| crystal | symmetry | case | theory | remark | result |
|---|---|---|---|---|---|
| L12-ordered NiPt3 | - | Zn_Pt defect, Zn doping level: 16.7% | DFT (r2SCAN) | doubtful | net spin moment of the cell 2.486 μB |
| beta-tin(IV) nitride | - | neutral V_Sn defect, 28-atom host supercell | LAK | - | net spin moment of the cell 4 μB; largest spin moment on one atom 0.759 μB |
| tungsten telluride | - | Bi_W defect in a sheet, -0.75% in-plane biaxial strain, 14.3% Bi doping | hybrid DFT (HSE06) | doubtful | net spin moment of the cell 0.500 μB; largest spin moment on one atom 0.056 μB |
| trigonal Hf1 S1 Se1 | P-3m1, no. 164 | Sb_S defect, 1 in every 8 substituted | DFT (LDA) | doubtful | net spin moment of the cell 0.328 μB; largest spin moment on one atom 0.063 μB |
| O3-NaScO2 | - | neutral V_Sc defect, 28-atom host supercell | DFT (PBEsol) | - | net spin moment of the cell 3 μB; largest spin moment on one atom 0.216 μB |
| orthorhombic ordered NaCl0.75Br0.25 | Immm, no. 71 | neutral V_Cl defect (site 1 of 2), (100)-oriented, in-plane biaxial strain of -0.75%, supercell size 32 atoms | r2SCAN+rVV10 | - | net spin moment of the cell 1 μB; largest spin moment on one atom 0.016 μB |
| rhombohedral ordered Mg0.5Zn0.5O | R-3m, no. 166 | neutral V_Zn defect, in-plane biaxial strain of -3%, (0001) orientation (pseudocubic {111}), 28-atom simulation cell | RPBE | doubtful: the moment doesn't fit the electron count, so bands are partly filled on this k-mesh | net spin moment of the cell 0.809 μB; largest spin moment on one atom 0.039 μB |
| orthorhombic carbon | Fmmm, no. 69 | neutral C_i defect, 24-atom host supercell | r2SCAN+rVV10 | doubtful | net spin moment of the cell 1.984 μB |
| SnSSe | P-3m1 | Ta substituting for Sn, 25% Ta | PBE+D3(BJ) | doubtful: the moment doesn't fit the electron count, so bands are partly filled on this k-mesh | net spin moment of the cell 0.531 μB; largest spin moment on one atom 0.344 μB |
| tetragonal ordered ZrGe0.5Si0.5O4 | I-4, no. 82 | neutral V_Zr defect (site 2 of 2), 24-atom host supercell | DFT (PBE) | - | net spin moment of the cell 4 μB; largest spin moment on one atom 0.460 μB |
| orthorhombic ordered Mg2Ge0.5Si0.5O4 | Ima2, no. 46 | neutral V_Mg defect (site 3 of 4), 28-atom host supercell | DFT (r2SCAN) | - | net spin moment of the cell 2 μB; largest spin moment on one atom 0.490 μB |
| In3AlP4 | R3m | Fe substituting for Al, 1 in 4 | DFT (PBEsol) | doubtful: the moment doesn't fit the electron count, so bands are partly filled on this k-mesh | net spin moment of the cell 4.673 μB; largest spin moment on one atom 3.185 μB |